Calculated properties

At the LDA level, HfGeSi2O8 in Immm shows a mean atomic volume of 9 Å^3/atom.